DFT results

* δ2-molybdenum mononitride, +5.4% shear, axes [11-20] and [1-100]: HSE density of states within about 0.2 eV of the Fermi level 0.372 states/eV per atom, mean Fermi velocity 8.753 10⁵ m/s
* AlMnNb [P63/mmc, No. 194], using the NbMnGa cell parameters: LDA density of states within about 0.2 eV of the Fermi level 0.793 states/eV per atom, spin polarisation near the Fermi level -32.88 %, largest spin moment on one atom 1.958 μB, magnetocrystalline anisotropy (positive for an easy axis) 0.027 meV/atom, magnetocrystalline anisotropy per volume (positive for an easy axis) 0.311 MJ/m³, orbital moment of the most magnetic element 0.044 μB